According to r2SCAN+rVV10, harmonic, half-Heusler HfPtSn (element: Pt) has a root-mean-square displacement of Pt along one axis at 298 K by r2SCAN of 0.062 Å.